Calculated properties

- amorphous InGaZnO_x (In/Ga/Zn molar ratio 3/1/2), O atom (neighbours Zn at 1.95 Å (which has 4 O), In at 2.13 Å (5 O), In at 2.16 Å (5 O), In at 2.17 Å (6 O); 2.59 Å from the defect) at an O vacancy (charge 0; the missing O was bonded to 4 In; nearest metals In at 2.0 Å, In at 2.1 Å, In at 2.2 Å, In at 2.6 Å and Ga at 3.5 Å): r2SCAN with a full core hole (remark: such values missed their lab check; a learned potential made the glass; includes a lasting rearrangement of the glass) ΔE$_{onset}$ (O K-edge XAS, relative to the same atom without the defect) -0.27 eV, O K-edge absorption centroid shift relative to the same atom without the defect 0.05 eV
- InGaZnO$_{4}$ (amorphous, low density, 5.24 g/cm³), O atom (neighbours In at 2.12 Å (which has 4 O), In at 2.15 Å (5 O), Zn at 2.15 Å (4 O); 2.22 Å from the defect) at an O vacancy (charge +2; the missing O was bonded to 1 In, 1 Ga and 1 Zn; nearest metals In at 1.8 Å, Zn at 2.1 Å, Ga at 2.5 Å, Zn at 2.8 Å and Zn at 3.1 Å): r2SCAN with a full core hole (remark: such values missed their lab check; a learned potential made the glass; includes a lasting rearrangement of the glass) ΔE$_{onset}$ (O K-edge XAS, relative to the same atom without the defect) -1.02 eV, O K-edge absorption centroid shift relative to the same atom without the defect -0.65 eV
- amorphous InGaZnO_x (In/Ga/Zn molar ratio 3/2/1), O atom (neighbours Ga at 1.80 Å (which has 4 O), In at 2.15 Å (6 O), In at 2.22 Å (6 O); 2.6 Å from the defect) at an O vacancy (charge 0; the missing O was bonded to 1 In, 2 Ga and 1 Zn; nearest metals Ga at 1.8 Å, In at 1.8 Å, Zn at 2.5 Å, Ga at 2.5 Å and Ga at 3.5 Å): LAK with a full core hole on r2SCAN geometries (remark: such values missed their lab check; a learned potential made the glass) ΔE$_{onset}$ (O K-edge XAS, relative to the same atom without the defect) 0.04 eV, O K-edge absorption centroid shift relative to the same atom without the defect 0.03 eV
- amorphous InGaZnO_x (In/Ga/Zn molar ratio 1/4/1), O atom (neighbours Ga at 1.90 Å (which has 4 O), Ga at 1.92 Å (4 O), In at 2.08 Å (4 O); 2.44 Å from the defect) at an O vacancy (charge 0; the missing O was bonded to 3 Ga; nearest metals Ga at 1.4 Å, Ga at 1.7 Å, Ga at 2.0 Å, Ga at 3.3 Å and Ga at 3.7 Å): LAK with a full core hole on r2SCAN geometries (remark: such values missed their lab check; a learned potential made the glass; includes a lasting rearrangement of the glass) ΔE$_{onset}$ (O K-edge XAS, relative to the same atom without the defect) 0.90 eV, O K-edge absorption centroid shift relative to the same atom without the defect -0.62 eV
- a-Ga-Zn-O (cation ratio Ga:Zn = 1:1), O atom (of a hydroxyl; neighbours Ga at 1.90 Å (which has 5 O), Zn at 2.02 Å (4 O); H at 0.973 Å; 0.97 Å from the defect) at interstitial H (charge +1; as a hydroxyl; nearest metals Ga at 2.4 Å, Ga at 2.4 Å, Zn at 2.5 Å, Zn at 2.6 Å and Zn at 2.9 Å): r2SCAN with a full core hole (remark: such values missed their lab check; a learned potential made the glass) ΔE$_{onset}$ (O K-edge XAS, relative to the same atom without the defect) 1.70 eV, O K-edge absorption centroid shift relative to the same atom without the defect 0.63 eV
- Ga$_{2}$O$_{3}$ in the amorphous state, O atom (neighbours Ga at 1.83 Å (which has 4 O), Ga at 1.85 Å (4 O), Ga at 1.86 Å (5 O); 2.79 Å from the defect) at an O vacancy (charge +2; the missing O was bonded to 2 Ga; nearest metals Ga at 2.5 Å, Ga at 2.9 Å, Ga at 3.2 Å, Ga at 3.4 Å and Ga at 3.6 Å): LAK with a full core hole on r2SCAN geometries (remark: such values missed their lab check; a learned potential made the glass; includes a lasting rearrangement of the glass) ΔE$_{onset}$ (O K-edge XAS, relative to the same atom without the defect) 0.27 eV, O K-edge absorption centroid shift relative to the same atom without the defect -0.26 eV
- a-In-Ga-O (cation ratio In:Ga = 1:2), O atom (neighbours Ga at 1.77 Å (which has 4 O), In at 2.13 Å (4 O), In at 2.14 Å (6 O); 2.95 Å from the defect) at an O vacancy (charge 0; the missing O was bonded to 3 Ga; nearest metals Ga at 1.5 Å, In at 2.2 Å, Ga at 2.8 Å, Ga at 2.9 Å and Ga at 3.4 Å): r2SCAN with half a core hole (remark: such values missed their lab check; a learned potential made the glass) ΔE$_{onset}$ (O K-edge XAS, relative to the same atom without the defect) -0.31 eV, O K-edge absorption centroid shift relative to the same atom without the defect 0.09 eV
- a-In-Zn-O (cation ratio In:Zn = 2:1), O atom (of a hydroxyl; neighbours In at 2.21 Å (which has 5 O), In at 2.25 Å (6 O), In at 2.45 Å (6 O); H at 0.975 Å; 0.98 Å from the defect) at interstitial H (charge +1; as a hydroxyl; nearest metals In at 2.6 Å, In at 2.6 Å, In at 2.6 Å, In at 2.7 Å and Zn at 2.8 Å): LAK with a full core hole on r2SCAN geometries (remark: such values missed their lab check; a learned potential made the glass; includes a lasting rearrangement of the glass) ΔE$_{onset}$ (O K-edge XAS, relative to the same atom without the defect) 2.12 eV, O K-edge absorption centroid shift relative to the same atom without the defect 0.69 eV